DFT results

Within HSE06 hybrid DFT, Si substituting for Pb in tetragonal PbTiO3 (space group P4mm) (1 in 8) is found to have a ΔE_sub of 0.28 eV.

The point defect Co_Ni in YNi₄Zn₈ (space group C2/m) (on 1 of 8 sublattice sites) was studied in DFT-LDA (remark: doubtful: it includes the strain energy of another functional's geometry), where its ΔE_sub equals 0.44 eV.

Os substituting for Rh in BaRhSbO6 (space group P312) (1 in 6) was studied in PET-OMat-S (machine-learned potential), where its ΔE_sub equals -1.84 eV.

Ru substituting for Co in V3Co (space group Pm-3n) (1 in 8) was studied in r2SCAN meta-GGA, where its ΔE_sub equals -0.44 eV.

The point defect Cu_In in wolframite-type InVO₄ (on 1 of 4 sublattice sites) was studied in HSE06 hybrid DFT, where its ΔE_sub equals 4.22 eV.

The point defect Si_Ga in Y₂GaTe (space group C2/c) (on 1 of 10 sublattice sites) was studied in PET-OMat-S (machine-learned potential), where its ΔE_sub equals -0.33 eV.

The point defect Sr_Ba (site 2 of 2) in Ba₂Bi₂O₇ (space group Imma) (on 1 of 8 sublattice sites) was studied in optB88-vdW (remark: doubtful: it includes the strain energy of another functional's geometry), where its ΔE_sub equals -0.01 eV.

The point defect Se_Te (site 1 of 3) in Hf₂TiTe₆ (space group P3̄m1) (on 1 of 24 sublattice sites) was studied in rVV10, where its ΔE_sub equals -0.75 eV.

Within GGA-PBEsol, Al substituting for In in Mg2NbRh4In (space group P4/mmm) (1 in 4) is found to have a ΔE_sub of -0.95 eV.

Within PET-OMat-S (machine-learned potential), the point defect Ta_Ag in CuAl2-type AgIn₂ (on 1 of 8 sublattice sites) is found to have a ΔE_sub of 1.10 eV.

The point defect Fe_Ga (site 4 of 4) in InGa₄Al₃As₈ (space group Pm) (on 1 of 16 sublattice sites) was studied in r2SCAN meta-GGA, where its ΔE_sub equals 1.61 eV.

The point defect Sn_Te (4-fold site) in Ga₂Te₅ (space group I4/m) (on 1 of 20 sublattice sites) was studied in GGA-PBEsol, where its ΔE_sub equals -0.25 eV.

The point defect Hf_Ti in ZrTiMoCu (space group F4̄3m) (on 1 of 8 sublattice sites) was studied in MACE-MPA-0 (machine-learned potential), where its ΔE_sub equals -0.04 eV.

Zr substituting for Y in YNi5B2 (space group Immm) (1 in 4) was studied in DFT-LDA (remark: doubtful: it includes the strain energy of another functional's geometry), where its ΔE_sub equals -0.07 eV.

Within MACE-MPA-0 (machine-learned potential), the point defect N_O in CaCu₆O₈ (space group Fm3̄m) (on 1 of 32 sublattice sites) is found to have a ΔE_sub of 3.54 eV.

The point defect Cl_S in In₅Te₂Se₂S (space group R3m) (on 1 of 4 sublattice sites) was studied in PET-OMat-S (machine-learned potential), where its ΔE_sub equals -0.76 eV.

Ga substituting for Sn in Ca2SnGeTe4 (space group P2/m) (1 in 4) was studied in MACE-MPA-0 (machine-learned potential), where its ΔE_sub equals 0.17 eV.

Within r2SCAN meta-GGA, the point defect Cd_Ga (site 1 of 4) in Ga₄AlP₃As₂ (space group R3m) (on 1 of 16 sublattice sites) is found to have a ΔE_sub of 1.48 eV.

As substituting for S in Ag4TeO4S (space group P213) (1 in 4) was studied in HSE06 hybrid DFT (remark: doubtful: the cell isn't fully relaxed), where its ΔE_sub equals 2.46 eV.

Within DFT-LDA, the point defect Bi_Cr in 2H-CrS₂ (space group P6₃/mmc) (on 1 of 8 sublattice sites) (remark: doubtful: it includes the strain energy of another functional's geometry) is found to have a ΔE_sub of 7.44 eV.

Mg substituting for Mn in Mn4Ir7Ge6 (space group Im-3m) (1 in 8) was studied in MACE-MPA-0 (machine-learned potential) (remark: not the ground state), where its ΔE_sub equals -0.70 eV.

The point defect Au_Pd (site 1 of 4) in LaHf₂Pd₉ (space group P4/mmm) (on 1 of 18 sublattice sites) was studied in OFR2 (remark: doubtful: it includes the strain energy of another functional's geometry), where its ΔE_sub equals 0.68 eV.

The point defect Co_Cu in Rh₂PtCuAl₈ (space group C222) (on 1 of 4 sublattice sites) was studied in PET-OMat-S (machine-learned potential), where its ΔE_sub equals -0.65 eV.

Al substituting for Sb (site 2 of 2) in hexagonal GeSb4Te7 (space group P-3m1) (1 in 16) was studied in DFT-LDA (remark: doubtful: it includes the strain energy of another functional's geometry), where its ΔE_sub equals -0.51 eV.